| formula | space group | experiment | theory | E_f [eV/atom] |
|---|---|---|---|---|
| cubic In₁₂IrLa₄ | Im-3m | - | DFT (r2SCAN) | -0.6 |
| rhombohedral Ti₃Pb₂O₈ | R-3m | - | DFT (r2SCAN) | -2.7 |
| AcP | P63/mmc | - | DFT (r2SCAN) | -1.5 |
| rhombohedral ScSiTe₃ | R-3 | - | r2SCAN+rVV10 | -0.8 |
| monoclinic ScHfO₄H | P2₁/c | - | DFT (r2SCAN) | -3.2 |
| tetragonal Re₂Ta₃ | I4/mmm | - | DFT (r2SCAN) | -0.5 |
| In15IrSi8O40 | P2 | - | r2SCANh | -2.2 |
| hexagonal Hg₂Pd₄SbTe₂ | P6₃/mmc | - | DFT (r2SCAN) | -0.3 |
| trigonal Zr₈Hf₈C₁₂F₉ | P-3m1 | - | DFT (r2SCAN) | -1.9 |
| Ti9O17 | C2/m | - | DFT (r2SCAN) | -3.3 |
| triclinic ReW₂VZr₂O₁₆ | P1 | - | r2SCAN+rVV10 | -2.6 |
| orthorhombic ZnMg₂ | Fddd | - | DFT (r2SCAN) | -0.1 |
| monoclinic Sn₂NaSb₂ | C2/m | - | r2SCAN+rVV10 | -0.2 |
| monoclinic Al₂GaZn₄Li₃Si₁₀S₁₀ | C2/m | - | r2SCAN+rVV10 | -0.8 |
| Ho2MgGeO6 | Pca21 | - | hybrid DFT (HSE06) | -3.0 |
| cubic Pd₃EuO₄ | Pm-3n | - | DFT (r2SCAN) | -1.4 |
| rhombohedral Zr₂₅Co₂Br₄₈ | R3m | - | r2SCAN+rVV10 | -1.4 |
| trigonal PbScIn₉HfB₁₂O₃₆ | P3 | - | DFT (r2SCAN) | -2.4 |
| rhombohedral WZr₂Sc₆C₈ | R-3 | - | DFT (r2SCAN) | -0.6 |
| Cu3AsS4 | P-43m | Cu3AsS4 (enargite, Pmn21): formation enthalpy = -179 kJ/mol (298.15 K) | hybrid DFT (HSE06) | -0.3 |
| triclinic Zr₃GaBa₁₆O₂₄ | P1 | - | r2SCAN0 | -3.0 |
| rhombohedral MgLa₂GeO₆ | R-3 | - | hybrid DFT (HSE06) | -2.9 |
| orthorhombic MgYTlS₃ | Cmcm | - | r2SCAN+rVV10 | -1.6 |
| cubic ScBa₂TeO₆ | Fm-3m | - | DFT (r2SCAN) | -2.7 |
| tetragonal Pd₆PaNa | P4/mmm | - | DFT (r2SCAN) | -0.6 |
| monoclinic Pd₇AgO₁₂ | P2/m | - | DFT (r2SCAN) | -0.4 |
| wurtzite BeTe | P6₃mc | - | hybrid DFT (HSE06) | -0.5 |
| tetragonal ZnLi₂Ge₅ | I-42d | - | r2SCAN+rVV10 | -0.1 |
| tetragonal ordered Mg₀.₅Hg₀.₂₅Zn₀.₂₅S | I-42m | - | DFT (r2SCAN) | -1.1 |
| antiperovskite SnCo₃C | Pm-3m | - | DFT (r2SCAN) | 0.1 |
| tetragonal Bi₂Ge₄O₁₁ | P4₂/m | - | DFT (r2SCAN) | -1.6 |
| tetragonal Ta₂CaO₆ | P4₂/mnm | - | DFT (r2SCAN) | -3.2 |